First-principles data

At the r²SCAN+rVV10 shifted to the HSE06 gap level, C7H13N5 in P-1 shows an onset of direct absorption at 1 per μm of 7.00 eV, a calculated onset above band gap of 0.10 eV, an onset of direct absorption at 10 per μm of 7.10 eV, a direct absorption at 589 nm of 0.00 per μm and an efficiency of an ideal solar cell 0.5 μm thick by direct absorption of 0.0 %.
At the r²SCAN shifted to the HSE06 gap level, LaTa2O5N in Pc shows an onset of direct absorption at 1 per μm of 3.75 eV, a calculated onset above band gap of 0.21 eV, an onset of direct absorption at 10 per μm of 4.16 eV, a direct absorption at 589 nm of 0.00 per μm and an efficiency of an ideal solar cell 0.5 μm thick by direct absorption of 0.3 %.
According to r²SCAN+rVV10 shifted to the HSE06 gap, NaLiCu2I4 in I-42m has an onset of direct absorption at 1 per μm of 3.46 eV, a calculated onset above band gap of 0.03 eV, an onset of direct absorption at 10 per μm of 4.36 eV, a direct absorption at 589 nm of 0.00 per μm and an efficiency of an ideal solar cell 0.5 μm thick by direct absorption of 1.4 %.
According to r²SCAN shifted to the HSE06 gap, NaBa4B10O18ClF2 in P2_1/c has an onset of direct absorption at 1 per μm of 7.01 eV, a calculated onset above band gap of 0.32 eV, an onset of direct absorption at 10 per μm of 8.21 eV, a direct absorption at 589 nm of 0.00 per μm and an efficiency of an ideal solar cell 0.5 μm thick by direct absorption of 0.0 %.
At the r²SCAN shifted to the HSE06 gap level, Dy4O4(BO3)Cl in P2_1/c (remark: 4f levels left out) shows an onset of direct absorption at 1 per μm of 6.58 eV, a calculated onset above band gap of 0.18 eV, an onset of direct absorption at 10 per μm of 7.15 eV, a direct absorption at 589 nm of 0.00 per μm and an efficiency of an ideal solar cell 0.5 μm thick by direct absorption of 0.0 %.
At the r²SCAN shifted to the HSE06 gap level, Er2OS2 in P2_1/c (remark: 4f levels left out) shows an onset of direct absorption at 1 per μm of 3.76 eV, a calculated onset above band gap of 0.12 eV, an onset of direct absorption at 10 per μm of 4.17 eV, a direct absorption at 589 nm of 0.00 per μm and an efficiency of an ideal solar cell 0.5 μm thick by direct absorption of 0.4 %.
At the r²SCAN+rVV10 shifted to the HSE06 gap level, C5H6BiCl4N in Cc shows an onset of direct absorption at 1 per μm of 4.16 eV, a calculated onset above band gap of 0.14 eV, an onset of direct absorption at 10 per μm of 4.83 eV, a direct absorption at 589 nm of 0.00 per μm and an efficiency of an ideal solar cell 0.5 μm thick by direct absorption of 0.0 %.
According to r²SCAN+U+rVV10 shifted to the HSE06 gap, FeZrCl6 in C2/c has an onset of direct absorption at 1 per μm of 3.31 eV, a calculated onset above band gap of 0.04 eV, an onset of direct absorption at 10 per μm of 4.14 eV, a direct absorption at 589 nm of 0.00 per μm and an efficiency of an ideal solar cell 0.5 μm thick by direct absorption of 1.7 %.
According to r²SCAN+U shifted to the HSE06 gap, SrMnSi4O10 in P4/ncc has an onset of direct absorption at 1 per μm of 6.05 eV, a calculated onset above band gap of 2.31 eV, an onset of direct absorption at 10 per μm of 7.85 eV, a direct absorption at 589 nm of 0.00 per μm and an efficiency of an ideal solar cell 0.5 μm thick by direct absorption of 0.0 %.
At the r²SCAN+rVV10 shifted to the HSE06 gap level, Li2ZnAt4 in I-42m shows an onset of direct absorption at 1 per μm of 3.32 eV, a calculated onset above band gap of 0.04 eV, an onset of direct absorption at 10 per μm of 3.97 eV, a direct absorption at 589 nm of 0.00 per μm and an efficiency of an ideal solar cell 0.5 μm thick by direct absorption of 2.1 %.
At the r²SCAN shifted to the HSE06 gap level, BaCaLaSbO6 in P-1 shows an onset of direct absorption at 1 per μm of 5.91 eV, a calculated onset above band gap of 0.52 eV, an onset of direct absorption at 10 per μm of 6.22 eV, a direct absorption at 589 nm of 0.00 per μm and an efficiency of an ideal solar cell 0.5 μm thick by direct absorption of 0.0 %.
According to r²SCAN shifted to the HSE06 gap + SOC, LiPbBrF2 in Cmcm has an onset of direct absorption at 1 per μm of 4.52 eV, a calculated onset above band gap of 0.29 eV, an onset of direct absorption at 10 per μm of 4.61 eV, a direct absorption at 589 nm of 0.00 per μm and an efficiency of an ideal solar cell 0.5 μm thick by direct absorption of 0.0 %.